{"compound": "the reaction CH2* → CH* + H* on Mo/Si-terminated tetragonal MoSi2(110)", "method": "rev-vdW-DF2", "remark": "this method missed its lab check", "ETS − EIS, with the adsorbed reactant as initial state [eV]": 0.17}
{"compound": "elementary step SiI₂* → SiI* + I* on the Si-terminated (210) surface of TiSi (cell with b < c < a)", "method": "r2SCAN+rVV10//rev-vdW-DF2", "remark": "the same calculation in rev-vdW-DF2 missed its lab check; a bond is so stretched that an adsorbate may be little more than its pieces", "ETS − EIS, with the adsorbed reactant as initial state [eV]": 0.17}
{"compound": "RuCl₂(CO)₂* → RuCl₂(CO)* + CO* on Al-terminated RuAl(100)", "method": "r2SCAN+rVV10//rev-vdW-DF2", "remark": "the same calculation in rev-vdW-DF2 missed its lab check", "ETS − EIS, with the adsorbed reactant as initial state [eV]": 1.55}
{"compound": "*CH₃NH → *CH₃N + *H on CoSi₂(111) (Si-terminated)", "method": "RPBE//rev-vdW-DF2", "ETS − EIS, with the adsorbed reactant as initial state [eV]": 1.50}
{"compound": "CHNCH₂CH₂N(a) → NCH₂CH₂N(a) + CH(a), NiAl(110), Al/Ni termination", "method": "RPBE//rev-vdW-DF2", "ETS − EIS, with the adsorbed reactant as initial state [eV]": 1.10}
{"compound": "reaction MoCp(CO)* → Mo(CO)* + (Cp)* on Mo(110)", "method": "r2SCAN+rVV10//rev-vdW-DF2", "remark": "the same calculation in rev-vdW-DF2 missed its lab check; close to its periodic image, so may depend on the cell's size", "ETS − EIS, with the adsorbed reactant as initial state [eV]": 1.03}
{"compound": "the reaction CH2CH* → CH2C* + H* on Ru/Si-terminated CsCl-type RuSi(110)", "method": "RPBE//rev-vdW-DF2", "ETS − EIS, with the adsorbed reactant as initial state [eV]": 0.30}
{"compound": "the reaction RuO(CH2CHCH2)* → RuO* + CH2CHCH2* on Ru(0001)", "method": "optB88-vdW//rev-vdW-DF2", "remark": "the same calculation in rev-vdW-DF2 missed its lab check", "ETS − EIS, with the adsorbed reactant as initial state [eV]": 0.73}